Compound	System	Theory	Remark	Atomic charge of Hf from Bader analysis [e]	Q_Bader(ligands, total) [e]	Outward movement of the Hf atom [angstrom]	Minimum Hf-surface bond length [angstrom]	Number of surface bonds retained by the Hf atom
HfF₄(100)	top Hf atom (originally bonded to 6 F) carrying 4 acac (the surface has 4 F fewer), surface unit cell of 1.52 nm²	r²SCAN+rVV10	a state may be metastable; crowded by its periodic images	2.83	-2.42	1.68	2.15	2
Cl-terminated (-111) surface of monoclinic HfO₂ with 9.2 Cl atoms per nm²	top Hf atom (originally bonded to 4 O and 3 Cl) carrying 1 HCOO (the surface has 1 Cl fewer), surface unit cell of 1.31 nm²	r²SCAN+rVV10	a state may be metastable; includes the strain of a crowded layer	2.56	-0.71	2.66	2.07	2
amorphous-phase HfF₄	top Hf atom (originally bonded to 6 F) carrying 1 Me2amd (the surface has 1 F fewer; Me2amd = N,N'-dimethylacetamidinate), surface unit cell of 1.39 nm²	r²SCAN+rVV10	one site of one small amorphous model	2.79	-0.45	0.09	2.11	4
fluorinated (-111) facet of m-HfO₂ carrying 18.3 F per square nanometre	top Hf atom (originally bonded to already come out onto the surface, 6.3 Å from its site, and has 6 F) carrying 2 H (the surface has 2 F fewer), after surface restructuring, in a cell of 1.31 nm²	r²SCAN+rVV10	the surface has many rebuilt forms, and lower ones may exist; the surface is metastable, as it has a lower form	2.77	-1.15	-1.36	2.05	3